DFT results

[r²SCAN] Co4Cu5Ni [P2/m], +1.6% uniaxial strain parallel to [100]: maximum first-shell Cu–neighbour separation r_max = 2.588 Å, mean transverse normal strain = -0.435 %
[r²SCAN] epsilon1-Cu3Ge [Pmmn], (001) in-plane biaxial strain of +2%: maximum first-shell Cu–neighbour separation r_max = 2.681 Å, out-of-plane strain normal to (001) = -2.179 %
[r²SCAN] eta2-AlCu, (001) in-plane biaxial strain of +0.75%: maximum first-shell Cu–neighbour separation r_max = 2.733 Å, out-of-plane strain normal to (001) = -0.494 %
[r²SCAN] Ba3SrCu4O8 [Cm], +3% biaxial strain in the (010) plane (remark: doubtful): maximum first-shell Cu–neighbour separation r_max = 1.986 Å
[HSE] Cu2TiSe2Te [Imm2], -3% biaxial strain in the (001) plane: maximum first-shell Cu–neighbour separation r_max = 2.645 Å, out-of-plane strain normal to (001) = 3.895 %
[r²SCAN] NiCu9 [Cm], -1% uniaxial strain parallel to [001]: maximum first-shell Cu–neighbour separation r_max = 2.575 Å, mean transverse normal strain = 0.389 %
[r²SCAN] CuWS4 [P2/c], at 4 GPa: maximum first-shell Cu–neighbour separation r_max = 2.482 Å, volumetric strain = -5.429 %
[r²SCAN] Cu2ZnSi2 [C2/m], (001) in-plane biaxial strain of +2%: maximum first-shell Cu–neighbour separation r_max = 2.715 Å, out-of-plane strain normal to (001) = -1.683 %